DFT results

## NaCaSb (F-43m), type: ZrBeSi
the RPA on a second structure type (on r2SCAN's orbitals) results
RPA relative energy of the ZrBeSi-type structure: 6 meV/atom

## ZrNH (Pnma)
the RPA on a second structure type (on r2SCAN's orbitals) results
RPA relative energy of the ZrBeSi-type structure: 71 meV/atom